First-principles data

| Compound | Symmetry | System | Functional | Remark | Result |
|---|---|---|---|---|---|
| tetragonal YPd2P2 | P4/mmm | - | r2SCAN-L | - | ΔHf -0.85 eV/atom |
| MgHg4SeTe4 | R3m | - | r²SCAN | - | V/N 33.8 A^3/atom |
| MgZn3S4 | P-4m2 | - | SevenNet-l3i5 (machine-learned potential) | - | V/N 20.9 A^3/atom |
| Be4IrAl | F-43m | - | AM05 | - | V/N 9.4 A^3/atom |
| In2As2STe5 | R3m | on the lattice of Bi2As2STe5 | r2SCAN+rVV10 | - | calculated bandgap energy 0.39 eV |
| trigonal Hf2Zr2S3Se5 | P3m1 | +1.5% biaxial strain in the (0001) plane | rVV10 | - | calculated bandgap energy 0.50 eV |
| Co3Ga2Al | P4/mmm | - | GGA-PBEsol | without LO-TO splitting | highest optical phonon frequency at Γ 370 1/cm |
| trigonal Mg2ZnO3 | P3m1 | at 12 GPa | r²SCAN | - | V/N 10.3 A^3/atom |
| tetragonal Li2CaTiO4 | I-42m | - | PBEsol+D3(BJ) | - | ΔHf -2.83 eV/atom |
| Ti6In2N | Fm-3m | - | PET-OMAD-S (machine-learned potential) | - | longitudinal acoustic velocity (polycrystalline average) 5.531 km/s; transverse wave speed cT in a polycrystalline solid 2.806 km/s; Debye temperature ΘD from the average sound velocity 374.2 K |
| monoclinic Ag3BiS2Te2 | C2 | - | r²SCAN | - | mean Bi-site bond distance (CN = 2) 2.598 Å |
| tetragonal GaAl2BN4 | I-4 | -3% biaxial strain in the (001) plane | HSE | - | calculated bandgap energy 4.54 eV |
| tetragonal IrCu8 | I4/mmm | +1.5% uniaxial strain along [110] | PET-MAD-S 1.6 (machine-learned potential) | without LO-TO splitting | highest optical phonon frequency at Γ 229 1/cm |
| orthorhombic Ta3NbNi2 | Amm2 | - | HSE | - | ΔHf -0.06 eV/atom |
| rhombohedral Ga2AlBP4 | R3m | -2.25% biaxial strain in the (11-20) plane, other dimensions held | GGA-PBEsol | without LO-TO splitting | highest optical phonon frequency at Γ 750 1/cm |
| orthorhombic BaCu3O4 | Cmmm | +2% biaxial strain in the (010) plane | PET-OMat-S (machine-learned potential) | - | minimum optical phonon frequency ω_min at the Γ point (imaginary modes negative) 90.11 1/cm |